Simulation summary

## amorphous In-Ga-Zn oxide (In:Ga:Zn = 3:2:1), In atom (bonded to 7 O; 3.88 Å from the defect) at an O vacancy holding one H (charge +1; as H on metal; the missing O was bonded to 1 In, 2 Ga and 1 Zn; nearest metals Ga at 1.8 Å, In at 2.0 Å, Ga at 2.6 Å, Zn at 3.1 Å and Ga at 3.2 Å)
r²SCAN results
remark: such values missed their lab check, which had only other elements; a learned potential made the glass; the sign means little, as η is near 1
QCC C_Q for In-115: -260 MHz
electric field gradient asymmetry parameter: 0.99

## S-substituted tetragonal ZrO₂ (P42/nmc) with S on 6.25% of the anion sites, Zr₃₂O₆₀S₄ periodic cell, no epitaxial constraint, relaxed lattice
HSE06 on r2SCAN+rVV10 geometries results
remark: the same calculation in r2SCAN+rVV10 missed its lab check; the tetragonal cell is distorted, and is tetragonal only on average
relative energy with respect to the ferroelectric Pca2_1 phase: 26.8 meV per formula unit

## interstitial oxygen near the interfaces of SiO₂ with the two polar faces of GaN, 5.1 Å into the GaN from interface 2, the N face, (000-1), of GaN against SiO2, bonded to 4 Ga at charge +2, bonded to 3 Ga at charge -2
HSE06 results
remark: one site in one model; one charge is only metastable; this method missed its lab check
0/-1 CTL relative to the GaN VBM: 3.50 eV
Ec − E(0/-1), GaN: -0.29 eV
ε(0/-1) − E_VBM, a-SiO₂: 4.57 eV
E_CBM(a-SiO₂) − ε(0/-1): 2.90 eV

## F-terminated amorphous HfO₂ (6.7 F nm⁻²), surface Hf atom (bonded to 5 O and F, and to F of the adsorbate; 3.3 Å below the adsorbate-free surface's top heavy atom) beside intact adsorbed SiF4, adsorbed at a surface density of 0.84 × 10¹⁴ per cm²
r2SCAN+rVV10 results
remark: one small patch, and a learned potential made the glass; the surface is metastable, as it has a lower form; a bond of the surface opens
shortest Hf–O bond: 1.97 angstrom
d_max(Hf–O): 2.38 angstrom
bonded Hf–F distance: 2.16 angstrom
r(Hf_surf–F_ads): 2.15 angstrom